Computed values

compound & symmetry & case & functional & remark & result \\
\hline
corundum (Al$_{2}$O$_{3}$) & - & carbon substituting for oxygen, charge +1, spin 1/2, about C1 symmetry, nucleus: Al with 6 O at 1.83 to 1.97 Å, 2.92 Å from the atom with the most spin & DD-PBE0 on HSE06 geometries & this charge is never the stable one; the isotropic part lacks core polarization & isotropic ²⁷Al hyperfine coupling a 15.0 MHz; axial ²⁷Al hyperfine coupling b (A∥ = a + 2b) 1.52 MHz \\
added Nb atom in a-Ru$_{50}$Ta$_{50}$ & - & seeded in the largest open-volume sites and relaxed, site-averaged & RPBE on r2SCAN geometries & the same calculation in r2SCAN missed its lab check; a learned potential made the glass; other atoms move most in some hops; single hops understate the barrier to diffusion & barrier of the easiest single hop 1.34 eV \\
a 6-atom Ag cluster on bare θ-TaN(0001), ending in Ta & - & lowest form found, unreacted with the surface & DFT (PBEsol) & the same calculation in r2SCAN+rVV10 missed its lab check & binding energy per atom against isolated adatoms (positive if bound) 0.09 eV; energy to detach one atom as an isolated adatom 0.11 eV; energy per atom relative to the bulk metal -0.40 eV; binding energy per atom against free atoms (positive if bound) 3.49 eV; energy to split into adsorbed clusters of 4 and 2 atoms 0.21 eV; energy to split into adsorbed clusters of 3 and 3 atoms 0.20 eV \\
an isolated pair of neutral O and Hg atoms & - & lowest electronic state found, classical scattering by the repulsive part of the potential, O striking Hg at rest, by laboratory energy & scalar-relativistic r2SCAN & not checked against measurements & nuclear stopping cross section (at 108 eV) 46.1 eV Å²; nuclear stopping cross section (at 324 eV) 84.5 eV Å²; nuclear stopping cross section (at 1080 eV) 146 eV Å²; nuclear stopping cross section (at 3239 eV) 213 eV Å² \\
Mo & #229 & fluorine interstitial at a screw dislocation with Burgers vector b = 1/2⟨111⟩, 1/2⟨111⟩ dislocation, line along ⟨111⟩, one defect every 8.1 Å along the dislocation & DFT (PBEsol) & the same calculation in r2SCAN missed its lab check in other metals & binding energy to the dislocation (positive if they attract) 1.51 eV \\
amorphous-phase Si$_{2}$N$_{2}$O & - & reaction Si-O + HCl → Si-Cl + H-O of one molecule with one Si-O bond, at one 1.63 Å bond selected for low transition-state and product energies, attacked Si coordinated by 3 O and 1 N, leaving O by 2 Si, Si–O–Si angle 120° & PBE0-D3(BJ) on r2SCAN+rVV10 geometries & a learned potential made the glass; the attacked bond doesn't fully break & calculated gap of the cell at Γ (at the transition state) 5.89 eV; calculated gap of the cell at Γ (in the product) 6.00 eV \\
Mo$_{3}$Al & #223 & fluorine at an interstitial site, alternative low-energy configuration, F coordinated to 1 Al and 3 Mo, 1.47 Å from the closest Al site of the defect-free lattice & RPBE on rescaled r2SCAN geometries & not checked against measurements & relative energy (above r2SCAN's most stable site, which has F next to 1 Al and 3 Mo; without zero-point energy) 0.05 eV \\
amorphous InGaZnO4 (cooled at 3 K/ps) & - & In atom (neighbours O at 2.08, 2.10, 2.13, 2.23 and 2.25 Å; nearest metal Ga at 3.21 Å; 2.32 Å from the defect) at an O vacancy (charge +1; the missing O was bonded to 3 In; nearest metals In at 1.8 Å, In at 2.3 Å, In at 2.4 Å, Ga at 2.9 Å and Ga at 3.5 Å) & LAK on r2SCAN geometries & a learned potential made the glass; it may ionize in a larger cell; this form is never the stable one in HSE06 & net s spin on the atom (in its PAW sphere) 0.009 electrons; net p spin on the atom (in its PAW sphere) 0.003 electrons; net d spin on the atom (in its PAW sphere) 0.004 electrons \\
the gas-phase reaction Li(dmap) → Li + dmap & - & dmap: 1-dimethylamino-2-propoxo & a collision-limit estimate on r2SCAN-D4//PBE0-D3(BJ) & not checked against measurements & log10 of an upper bound on the high-pressure rate constant in s⁻¹ (200 °C) -23.8; log10 of an upper bound on the high-pressure rate constant in s⁻¹ (300 °C) -16.6; log10 of an upper bound on the high-pressure rate constant in s⁻¹ (400 °C) -11.6 \\
GaAs (space group F-43m) doped with C to 1.4×10²¹ cm⁻³ (6.25% substitution of As) & - & neutral dopants in a periodic supercell, undoped r2SCAN lattice parameters, without SOC & HSE06 on r2SCAN geometries & this method missed its lab check & rise of the absorption edge 0.361 eV; optical effective mass of the holes 0.442 m_e; unscreened plasma energy 2.07 eV \\
O vacancy decorated with 2 H atoms near the amorphous Al$_{2}$O$_{3}$/amorphous SiO$_{2}$ interface & - & distance from interface 1 into the amorphous Al$_{2}$O$_{3}$: 0.6 Å & TASK & one site in one model; includes a wider rearrangement of the stack; the same calculation in HSE06 missed its lab check & transition level above valence band of amorphous Al2O3 (+2/0) 2.17 eV \\
FeSi-type RuSi & P213 & Se on Si's site & r2SCAN with HSE06 band edges + a hydrogenic model with r2SCAN's band mass & an unsure finite-size correction; spin-orbit coupling matters here, and is left out; a level near a band edge may be too shallow; this method missed its lab check & transition level above valence band (+2/+1) 0.70 eV; transition level below conduction band (+2/+1) 0.05 eV; transition level above valence band (+1/0) 0.73 eV; transition level below conduction band (+1/0) 0.01 eV \\
isolated neutral K–Sb atom pair & - & lowest-energy spin-unrestricted solution found & scalar-relativistic PBE0 & unlike r2SCAN's & net number of unpaired spins (0.25 Å apart) 2 \\
the gas-phase reaction Mo(OiPr)5 → MoH(OiPr)4 + Me2CO & - & - & r2SCAN-D4//PBE0-D3(BJ) & not checked against measurements; the saddle lies below the separated products & activation enthalpy at 298 K (one step) 145.4 kJ/mol \\
amorphous SiBCN (hydrogen content 8 at.%, cell composition Si$_{28}$B$_{24}$N$_{54}$C$_{8}$H$_{10}$) & - & reaction Si-N + HF → Si-F + H-N of one molecule with one Si-N bond, for a single 1.8 Å bond selected for its low transition-state energy, attacked Si coordinated by 3 N and 1 C, leaving N by 3 Si at 100° and 107° to that bond & r2SCAN+rVV10 & this method missed its lab check on reaction energies; the glass is a bond-switching model; this glass's gap and easiest reactions may be those of defects; the attacked bond doesn't fully break & free energy of reaction (each gas at 1 bar, 25 °C) -0.46 eV; free energy of reaction (each gas at 1 bar, 400 °C) 0.12 eV; free energy of reaction (each gas at 1 bar, 900 °C) 0.88 eV \\
Pt2Sn3 & P63/mmc & r2SCAN structure & r2SCAN + SOC + Boltzmann transport with a constant mean free path & the same calculation in r2SCAN missed its lab check; so anisotropic that a polycrystal's value can lie far from the mean & ordinary weak-field Hall coefficient at 295 K (negative if electron-like) (field along a) 1.17 ×10⁻¹⁰ m³/C; ordinary weak-field Hall coefficient at 295 K (negative if electron-like) (field along c) 0.565 ×10⁻¹⁰ m³/C; ordinary weak-field Hall coefficient at 295 K (negative if electron-like) (averaged over directions) 0.970 ×10⁻¹⁰ m³/C \\
C & Fd-3m & vacancy of C, net spin 3 μB at charge -1 and 2 μB at charge -2 & HSE06 hybrid DFT & such barriers missed their lab check, and real ones can be far lower & Marcus capture barrier (electron capture at charge -1) 0.44 eV \\
reaction 4/3 RuAl(s) + RuCl4(g) → 4/3 AlCl3(s) + 7/3 Ru(s) & - & - & RPBE//rev-vdW-DF2 & this method missed its lab check, putting depositions too far uphill & electronic reaction energy -4.02 eV; reaction free energy with each gas at 1 bar (200 °C) -2.85 eV; reaction free energy with each gas at 1 bar (300 °C) -2.62 eV; reaction free energy with each gas at 1 bar (400 °C) -2.40 eV \\
electron-induced dipolar dissociation of gaseous AlHI into I⁻ and AlH⁺ & - & - & CCSD(T)//ωB97X-D3(BJ) & not checked against measurements & thermochemical threshold energy at 0 K 7.46 eV \\
cubic Y$_{2}$O$_{3}$ & - & nitrogen substituting for oxygen, charge +3, spin 1, about C1 symmetry, nucleus: Y with 5 O at 2.15 to 2.38 Å and 1 N at 2.45 Å, 2.45 Å from the atom with the most spin & HSE06 hybrid DFT & this charge is never the stable one; the isotropic part lacks core polarization & principal ⁸⁹Y hyperfine value (smallest in size) -0.08 MHz; principal ⁸⁹Y hyperfine value (middle in size) 6.41 MHz; principal ⁸⁹Y hyperfine value (largest in size) 6.61 MHz \\
OH-terminated m-ZrO$_{2}$($\bar{1}$11) (4.5 bridging OH nm⁻²) & - & surface Zr atom (bonded to 6 O, and to F of the adsorbate; 1.5 Å below the adsorbate-free surface's top heavy atom; one of 2 alike) beside reacted ClF3 (split into ClF (on O) and 2 × F (on Zr)), adsorbate coverage of 0.75 per nm² & HSE06 ΔSCF on r2SCAN+rVV10 geometries & its lab check passed, but had no case like this; other products may be lower; less sure for a transition metal in a compound & core-level Zr 3d5/2 binding-energy shift (relative to the substrate's own line) 0.12 eV \\
vanadium on Mo's site in free-standing monolayer 2H-MoTe2 & - & - & rev-vdW-DF2 & such values missed their lab check & transition level above valence band (+1/0) -0.19 eV; transition level below conduction band (+1/0) 1.30 eV; transition level relative to the vacuum level (+1/0) -5.27 eV; transition level above valence band (0/-1) 0.38 eV; transition level below conduction band (0/-1) 0.73 eV; transition level relative to the vacuum level (0/-1) -4.70 eV \\
N on O's site in amorphous In-Ga-Zn oxide (In:Ga:Zn = 1:3:2) & - & at an O site originally bonded to Ga at 1.86 Å, Ga at 1.87 Å, Ga at 2.19 Å, In at 2.30 Å & r2SCAN meta-GGA & a learned potential made the glass; not checked against measurements, and a related check on crystals missed; one site in one model; includes a lasting rearrangement of the glass & transition level above valence band (+1/-1) 0.85 eV \\
Cl-terminated α-cristobalite SiO$_{2}$(101) (4.9 Cl/nm²) & - & HfCl4 adsorbed, 1.63 nm² surface unit cell & HSE06-D3(BJ)//r2SCAN+rVV10 & not checked against measurements & molecular adsorption energy (negative if bound) -0.50 eV \\
t-ZrO$_{2}$:Cd (P42/nmc) with 3.12% Cd on the cation sublattice and 1.56% charge-compensating V_O on the O sublattice & - & stress-free, Zr$_{31}$CdO$_{63}$ SQS supercell, one configuration & HSE06 hybrid DFT & not checked against measurements & calculated band gap (counting any defect levels) 5.18 eV \\
third transition state in the aqueous cleavage of the Ge-O bond of Ge(OGeH3)(OH)2-OGeH3 (a cluster model of GeO2) by water & - & 3 further explicit waters, in pure water, associative path; at this point: H transfer & B3LYP-D4/C-PCM & - & Ge-O distance (bond to the leaving group) 1.864 Å; magnitude of the imaginary frequency 589 cm-1 \\
wurtzite AlN with Gd on 16.7% of the cation sites & - & stress-free, one quasi-random Al40Gd8N48 cell & DFT (PBEsol) & - & static permittivity perpendicular to c (at fixed strain) 9.94; static permittivity along c (at fixed strain) 12.16 \\
Co native oxide surface model: wurtzite CoO(0001), 5.7 OH/nm², all bridging & - & H2 adsorbed on a full inhibitor layer of aniline (bound by aniline + OH* → C6H6N* + H2O; 3.6 per nm²), 1.40 nm² surface unit cell & optB88-vdW//r2SCAN+rVV10 & r2SCAN+rVV10 missed its lab check on layers' densities and losses; includes a rearrangement of the surface; the reference surface relaxed to a lower form; this method nearly closes the oxide's gap & molecular adsorption energy (negative if bound) -0.21 eV \\
hydrogenated amorphous silicon carbide (SiC:H) with 42% H (modelled as Si40C44H60) & - & one HF molecule, at one cell's bottleneck, centred 1.13 Å from the nearest atom of the undisturbed glass, closest contact H to H 1.68 Å, at the transition state & r2SCAN+rVV10 & the glass is a bond-switching model & harmonic wavenumber of the guest with the glass held still (highest mode) 3700 cm-1; harmonic wavenumber of the guest with the glass held still (2nd highest mode) 450 cm-1; harmonic wavenumber of the guest with the glass held still (3rd highest mode) 380 cm-1; harmonic wavenumber of the guest with the glass held still (4th highest mode) 260 cm-1; harmonic wavenumber of the guest with the glass held still (5th highest mode) 230 cm-1 \\
zincblende GaAs & - & nitrogen substituting for arsenic neighboring an arsenic-site vacancy, charge 0, spin 1/2, about C1 symmetry, nucleus: Ga with 4 As at 2.45 to 2.46 Å, 4.08 Å from the atom with the most spin & DD-PBE0 on HSE06 geometries & this charge is never the stable one & net spin on the atom (in its Voronoi cell) 0.021 electrons \\
formation of RhH(CH$_{3}$O)(acac) from Rh(acac) and CH$_{3}$OH via gas-phase oxidative addition & - & acac: acetylacetonate & ωB97M-V//ωB97X-D3(BJ) & - & Eckart tunneling factor at the highest transition state (100 °C, singlet path) 1; Eckart tunneling factor at the highest transition state (200 °C, singlet path) 1; Eckart tunneling factor at the highest transition state (300 °C, singlet path) 1; Eckart tunneling factor at the highest transition state (400 °C, singlet path) 1 \\
the Σ21 (4-21)[11-2] symmetric tilt grain boundary in diamond-cubic Ge & - & - & DFT (PBEsol) & not checked against measurements & work of separation 1.58 J/m² \\